Calculated properties

When a two-dimensional crystal of Tl3Ga3Se4Te2 is calculated with PBE, the calculated E_gap is 0.74 eV.